{"compound": "α-Ta (110)/tetragonal PbTiO3 (100) stack", "method": "r2SCAN+rVV10 with HSE06 band edges", "remark": "this method failed a lab check: a barrier's change between two metals on one substrate", "Schottky barrier Φn [eV]": 0.198, "Schottky barrier Φp [eV]": 2.66}